Calculated properties

Task: estimate the DFT-HSE06 result for orthorhombic Mg3SSe2(010) surface (Immm, No. 71) (10.7-Å-thick slab).
Answer: ⟨d_NN⟩ 2.615 angstrom, z_max − z_min of the slab's atomic positions 8.358 angstrom and shortest interatomic distance 2.516 angstrom

Task: estimate the DFT-r2SCAN result for the (10-10) surface of Sc3RuCo2Sn3 (P-62m) (12.8 Å film) (remark: doubtful: it includes the strain energy of another functional's geometry).
Answer: surface energy 1.60 J/m²

Task: estimate the DFT-r2SCAN result for cubic WAu(110) surface (Pm-3m, No. 221) (9.0-Å-thick slab).
Answer: surface energy 0.58 J/m²

Task: estimate the DFT-HSE06 result for orthorhombic BeHgZn3Te5 (Imm2, No. 44).
Answer: calculated smallest direct gap 1.787 eV

Task: estimate the DFT-r2SCAN result for barium at the lanthanum position (BaLa) in orthorhombic CaLaPdCu (Amm2, No. 38) (1/6 substitution).
Answer: lattice parameter along the a axis 4.422 angstrom, b 4.085 angstrom, cell parameter along the c axis 11.05 angstrom, average distance from the dopant site to its 7 nearest neighbors 3.224 angstrom and ΔV/V (per-atom volumes) 1.807 %

Q: What does DFT-PBEsol give for orthorhombic TaNb2Ru5(100) surface (Pbam, No. 55) (13.5-Å-thick slab)?
A: The work function φ is 4.27 eV.

Q: What does PET-OMat-S (machine-learned potential) give for tetragonal ordered Mg0.5Cd0.5Zn2Rh4Ge (I4/mmm, No. 139)?
A: The enthalpy of formation is -0.46 eV atom⁻¹.

Task: estimate the DFT-r2SCAN result for the neutral sulfur vacancy (VS) (site 2 of 6) in trigonal Ti2Sn3S6Se4 (P3m1, No. 156) (simulation box of 45 atoms).
Answer: max. atomic spin moment m_s 0.543 Bohr magnetons

Q: What does PET-OMat-S (machine-learned potential) give for orthorhombic ordered InAs0.5Sb0.5 (Pmc21, No. 26)?
A: The enthalpy of formation is -0.16 eV atom⁻¹.

Q: What does DFT-r2SCAN give for gallium at the zinc position (GaZn) (next to 1 S and 3 Se) in monoclinic ordered Mg0.5Zn0.5S0.5Se0.5 (Pm, No. 6) (25% Ga-doped)?
A: The calculated widest band gap in the vicinity of the Fermi level is 1.815 eV and the calculated electronic gap between occupied and empty levels is 0.000 eV.

Q: What does PET-OMat-S (machine-learned potential) give for orthorhombic ordered CoGe1.5Sn0.5 (Aem2, No. 39)?
A: The Hill-averaged shear modulus G_H is 49.73 GPa, the Young's modulus E in the Hill approximation is 130.3 GPa, the highest Γ-point phonon frequency of the simulation cell is 237.6 1/cm, the Poisson's ratio ν_H in the Hill approximation is 0.310, the longitudinal wave velocity of the polycrystalline aggregate is 4.766 km/s and the polycrystalline transverse sound velocity is 2.500 km/s.

Task: estimate the DFT-r2SCAN result for Rh substituting for Ir in IrCo3Ag3Cu (P-4m2) (1 in 4).
Answer: electronic density of states near the Fermi level (within about 0.4 eV) 0.691 states/eV per atom, DOS spin polarization near E_F -61.84 %, total spin moment m_s of the cell 27.39 Bohr magnetons and max. atomic spin moment m_s 2.089 Bohr magnetons

Q: What does DFT (LDA) give for Ti4CoBi2 (C2/c)?
A: The electronic density of states near the Fermi level (within about 0.4 eV) is 1.020 states/eV per atom.

Q: What does DFT-r2SCAN give for TaFeGe (P63mc)?
A: The enthalpy of formation is -0.15 eV atom⁻¹.

Task: estimate the PBEsol+DMFT result for the (11-20) surface of RbMgCrF6 (P312) (7.8 Å film).
Answer: largest screened d-shell local moment in the paramagnetic phase 2.929 Bohr magnetons and maximum instantaneous local moment of a d shell 3.012 Bohr magnetons

Q: What does DFT-HSE06 give for a (10-10) film of BaSr (about 11 Å thick, with Cs for the outermost Ba)?
A: The electronic density of states near the Fermi level (within about 0.2 eV) is 1.232 states/eV per atom.